Calculated properties

crystal, space group, system, functional, remark, magnetic moment per atom [Bohr magnetons per atom], expt.
MnMgSrF₆, No. 163, -, r2SCAN, -, 0.6, -
NbCrCSi, No. 160, -, PBEsol, -, 0.1, -
GaCd₂Tb, No. 225, -, PBEsol, -, 1.4, -
trirutile nickel tantalate, -, in the ferromagnetic phase, r2SCAN0, -, 0.2, -
ZnMnSe₂, No. 156, (11-20) in-plane biaxial strain of -2.4%, AM05, -, 1.2, -
Pt₂Co₃Fe₅, No. 123, (001) in-plane biaxial strain of -1%, LDA, -, 1.9, -
SrGe₂V₂O₈, No. 165, -, r2SCAN, -, 0.3, -
NiCoZrSi₂, No. 119, -, PBE, -, 0.1, -
CoRh, No. 164, -, PBEsol, -, 0.0, -
CrPt2CoO4, C2/m, -0.75% biaxial strain in the (001) plane, PBEsol, doubtful, 0.4, -
NiCoSi, No. 216, -, PBEsol, -, 0.4, -
PtMoS₃Se, No. 6, -, rVV10, -, 0.0, -
IrCoMn, No. 74, -, PBEsol, not the ground state, 1.7, -
B20 manganese monosilicide, -, -, LDA, -, 0.3, saturation moment per atom = 0.2 μB (below Curie temperature)
Sb₂FeGaO₆, No. 146, -, revPBE, -, 0.5, -
PdCo₅Ge₂Si, No. 38, pressurized to 3 GPa, TPSS, -, 0.5, -
alpha-cobalt sulfate, -, in the ferromagnetic phase, PBEsol, -, 0.5, -
Ni₂Pt, No. 139, -, PBEsol, -, 0.5, -
BiCoAg₂, No. 225, constrained to the Ag₂CoSn lattice, PBE, -, 0.3, -
manganese telluride, No. 194, "+6.75% shear, axes [11-20] and [0001]", PBEsol, -, 0.0, -
ReTaS₂Se₂, No. 187, -, LDA, -, 0.0, -
Ni₉PtCo₂, No. 123, -, SCAN, -, 0.9, -
Ni, Fm-3m, -, r2SCAN, -, 0.7, saturation moment per atom = 0.6 μB (fcc)
L12 Pd₃Fe, -, -, AM05, -, 1.1, "saturation moment per atom = 1 μB (Cu3Au type, approximate value)"